Calculated properties

## α-cristobalite SiO2(101) with 4.9 single silanols per nm², O atom (bonded to C and Al; accepting an H bond from O; one of 2 alike) of intact adsorbed Al(OMe)3, coverage 0.61 per nm²
r²SCAN+rVV10 results
bonded O–C distance: 1.42 Å
bonded O–Al distance: 1.73 Å
accepted H-bond length (H···acceptor, O donor): 1.76 Å
height above the topmost non-hydrogen atom of the adsorbate-free surface: 1.2 Å

## gas-phase reaction Mo(NH2)6 → Mo(NH2)5 + NH2
r²SCAN-D4//PBE0-D3(BJ) results
remark: not checked against measurements
bond dissociation energy at 298 K (as an enthalpy): 167.0 kJ mol⁻¹

## HfZrO4 in Pc, Sc on Hf's site, polar orthorhombic phase, Hf and Zr in alternate (001) planes, charge -1, atom: Hf with 7 O at 2.05 to 2.26 Å, 3.5 Å from the defect
PBEsol ΔSCF on r²SCAN geometries results
remark: such values missed their lab check, which had only other elements; the frozen core may make Hf's shifts 10 to 20% too large
Hf 4f BE shift vs. pristine crystal: -0.20 eV

## amorphous InGaZnO₄ with a low mass density of 5.24 g cm⁻³, O atom (neighbours In at 2.01 Å (which has 4 O), In at 2.11 Å (4 O), In at 2.14 Å (6 O); 2.23 Å from the defect) at an O vacancy (charge +1; the missing O was bonded to 2 In and 1 Zn; nearest metals Zn at 1.9 Å, In at 2.3 Å, In at 2.5 Å, Ga at 3.1 Å and Ga at 3.8 Å)
HSE06 on r²SCAN geometries results
remark: not checked against measurements; a learned potential made the glass; this form is never the stable one in HSE06
one-third of the trace of the ¹⁷O hyperfine tensor: -75.2 MHz
smallest-magnitude ¹⁷O A-tensor principal component: -68.9 MHz
intermediate-magnitude principal component of the oxygen-17 hyperfine interaction: -69.8 MHz
largest-magnitude ¹⁷O A-tensor principal component: -86.9 MHz